compound; space group; functional; result; experiment
ordered Mg0.5Zn0.5O; Pna2_1; r2SCAN+rVV10; "ρ_calc 4.31 g/cm3; decomposition energy (negative if stable) 63 meV per atom; cohesive energy of the solid 4.58 eV per atom"; -
Pt3Ca2O8; R-3m; HSE06; calculated electronic band gap 2.9 eV; -
Mo3HSF23; P42mc; optB86b-vdW; cell volume per atom 17 Å^3/atom; -
RhScO3; Ibca; G0W0 with spin-orbit coupling; calculated electronic band gap 1.9 eV; -
Nb2O5; Pbam; HSE06; calculated electronic band gap 3.0 eV; Nb2O5 (amorphous): band gap 3.4 eV
Ga4Rh3Mn; I4/mmm; r2SCAN; bulk modulus B 168 GPa; -
(1 1 2)-oriented Pt5HfMg surface; P4/mmm; r2SCAN; work function Φ 4.8 eV; -
Hf2Se3; Fddd; r2SCAN+rVV10; enthalpy of formation -1.4 eV per atom; -
Co5B2As; I4/mcm; r2SCAN; "max. atomic moment 1.40 μ_B; volume magnetization μ0M 0.89 T; Fermi-level spin polarization magnitude 8 %; energetic preference for ferromagnetism over the lowest-lying alternative ordering 6 meV per magnetic atom"; -
Al3La2CaO9; P-3c1; r2SCAN; cell volume per atom 11 Å^3/atom; -
AuRa2I3; P2_1/m; r2SCAN+rVV10; "ρ_calc 6.95 g/cm3; decomposition energy (negative if stable) 68 meV per atom; cohesive energy of the solid 3.58 eV per atom"; -
(0 0 1)-oriented Cd5H2F12 surface; C2/m; r2SCAN+D3; "semilocal IP 9.83 eV; semilocal EA 5.76 eV"; -